r²SCAN run on CoO2Pt in R-3m, no. 166, delafossite structure, in tension along [10-10], other stresses relaxed finished: tensile modulus at low strain = 303 GPa
r²SCAN run on ClNa in Fm-3m, no. 225, in tension along [100], other stresses relaxed finished: tensile modulus at low strain = 56 GPa
r²SCAN run on OZn in P6_3mc, no. 186, wurtzite structure, in tension along [10-11], other stresses relaxed finished: tensile modulus at low strain = 110 GPa
r²SCAN run on Rh2Si in Pnma, no. 62, Co2Si-type structure, axes b < a < c, in tension along [001], other stresses relaxed finished: tensile modulus at low strain = 159 GPa
r²SCAN run on Nb in Im-3m, no. 229, in tension along [111], other stresses relaxed finished: tensile modulus at low strain = 32 GPa
r²SCAN run on VAl3 in I4/mmm, D022 structure, in tension along [110], other stresses relaxed finished: tensile modulus at low strain = 313 GPa
r²SCAN run on F2Mg in P4_2/mnm, no. 136, rutile-type structure, in tension along [001], other stresses relaxed finished: tensile modulus at low strain = 178 GPa